{"formula": "the gas-phase dissociation OsOCl3⁺ → OsOCl2⁺ + Cl", "xc": "ωB97M-V//ωB97X-D3(BJ)", "remark": "not checked against measurements", "fragmentation energy at 0 K [eV]": 2.31}
{"formula": "InGaZnO4 with an amorphous structure", "case": "O atom (bonded to 2 In, 1 Ga and 1 Zn; 2.98 Å from the defect) at an O vacancy holding one H (charge +1; as H on metal; the missing O was bonded to 2 Ga and 1 Zn; nearest metals Ga at 1.8 Å, Zn at 1.8 Å, Ga at 2.9 Å, Zn at 3.8 Å and Ga at 3.9 Å)", "xc": "r2SCAN", "remark": "such values missed their lab check; a learned potential made the glass", "¹⁷O quadrupolar coupling constant C_Q [MHz]": 3.32, "asymmetry ηQ of the quadrupole coupling tensor": 0.51}
{"formula": "Si3Ge (space group P-4m2) in which Al replaces 1.04% of the Si atoms (3.8×10²⁰ cm⁻³)", "case": "ordered alloy, periodic array of neutral dopants, site beside 2 Si and 2 Ge, at the undoped r2SCAN lattice, site symmetry mm2, no spin-orbit coupling", "xc": "r2SCAN", "remark": "the same calculation in HSE06 missed its lab check; another form is close in energy, and other methods may prefer it", "optical m* for p-type carriers [m_e]": 0.335, "unscreened plasma frequency [eV]": 1.25}
{"formula": "Hacac adsorbed on Al/Rh-terminated RhAl(110)", "case": "Hacac: acetylacetone (enol)", "xc": "rev-vdW-DF2", "remark": "this method missed its lab check", "binding energy to the surface (negative if bound) [eV]": -1.20, "formation energy referenced to gas-phase CH4, H2O and H2 [eV]": 4.10}
{"formula": "OH-terminated α-cristobalite SiO2(101) bearing 4.9 single Si–OH groups per square nanometer", "case": "intact adsorbed HfBr4, surface concentration Γ = 0.61 nm⁻²", "xc": "r2SCAN on r2SCAN+rVV10 geometries", "ΔE_vac relative to the adsorbate-free surface [eV]": 0.66}
{"formula": "wurtzite Al0.83Sc0.17N with Gd on 2.08% of the cation sites", "case": "stress-free, one quasi-random Al39Sc8GdN48 cell", "xc": "HSE06", "remark": "this method missed its lab check; 4f levels left out", "calculated band gap (counting any defect levels) [eV]": 5.06}
{"formula": "non-polar orthorhombic (Pbcn) HfO2 with Mn on 6.25% of the cation sites and compensating vacancies on 3.12% of the O sites", "case": "stress-free, one quasi-random Hf30Mn2O62 cell", "xc": "HSE06 on r2SCAN+rVV10 geometries", "remark": "not checked against measurements", "calculated band gap (counting any defect levels) [eV]": 3.42}
{"formula": "amorphous Al2O3 with an amorphous ZrO2 overlayer", "case": "O atom (bonded to 3 Zr at 2.05 to 2.17 Å; 2.3 Å from the defect's centre; 0.8 Å into the amorphous ZrO2 from the interface) at interstitial H (charge -1; 0.1 Å into the amorphous Al2O3 from the interface) in a stack", "xc": "HSE06 ΔSCF", "remark": "atoms' shifts narrowly missed their lab check; one small model of the interface", "O 1s core-level shift with respect to the mean binding energy in the interior of a-ZrO2 without the defect [eV]": -0.15}